| compound | space group | case | functional | remark | result |
|---|---|---|---|---|---|
| La2ScAlO6 | I4/m | +3% biaxial strain in the (001) plane | PBE | - | harmonic average of the effective mass of holes over crystal directions 3.572 m0; ΔE vs. the undeformed cell 18.32 meV per atom; average in-plane stress (tensile positive) 7.498 GPa |
| Mg3ZnSi2O8 | R-3m | - | mBJ | doubtful | harmonic average of the effective mass of holes over crystal directions 1.686 m0 |
| CsH2PO4 | P2_1/m | -1.5% biaxial strain in the (001) plane | revPBE+D3(BJ) | doubtful | harmonic average of the effective mass of holes over crystal directions 5.896 m0 |
| KH2PO3S | Cm | - | optB88-vdW | - | harmonic average of the effective mass of holes over crystal directions 6.088 m0 |